First-principles data

* RhRbCs$_{2}$F$_{6}$ [R-3, No. 148]: SevenNet-0 (machine-learned potential) formation energy -2.36 eV/atom
* CaO$_{4}$Br$_{2}$ [Ccce, No. 68]: MACE-MPA-0+D3(BJ) (machine-learned potential) formation energy -1.10 eV/atom
* Hf2CSb [R-3m]: DFT-HSE06 (remark: doubtful: it includes the strain energy of another functional's geometry) formation energy -0.77 eV/atom
* ordered K1.5Rb0.5GeAs2 [Cm, no. 8]: DFT-PBEsol formation energy -0.38 eV/atom
* MgTiNi4 [F-43m]: LAK formation energy -0.20 eV/atom
* GaZnY$_{2}$ [P4/mmm, No. 123]: DFT-r2SCAN formation energy -0.55 eV/atom
* WTi2Al [P42/mmc]: r2SCAN-L formation energy -0.15 eV/atom
* Co$_{2}$NbTaSiGe [I-4, No. 82]: WC (remark: doubtful: it includes the strain energy of another functional's geometry) formation energy -0.63 eV/atom
* MgZrIrAl [F-43m]: RPA@r2SCAN formation energy -0.69 eV/atom
* CaNaP [P-62m, No. 189]: DFT-PBEsol formation energy -0.80 eV/atom
* ScBr$_{2}$I [P6$_{3}$/mmc, No. 194]: DFT-r2SCAN formation energy -1.41 eV/atom
* ZnRb$_{2}$Se$_{2}$ [Ibam, No. 72]: DFT-HSE06 formation energy -1.16 eV/atom